When S on O's site next to Sn on Hf's site in monoclinic HfO2 (space group P21/c) (charge +4, at a 3-fold site of O, C1 symmetry) is calculated with RPBE at r2SCAN's lattice, the average distance between the defect S atom and 2 neighboring O atoms is 1.581 Å.